First-principles data

formula	symmetry	method	remark	total magnetic moment per atom [μB/atom]
Ru2MnO6	P-31m, #162	HSE	the magnetic order is undecided	0.11